Calculations on CdLiSb (space group Pnma, No. 62) with r²SCAN+rVV10 yield a volume of 23.9 Å³ per atom.
With DFT-r2SCAN, we obtain for RbSn2Br5 (space group I4/mcm) an electronic permittivity of 4.65.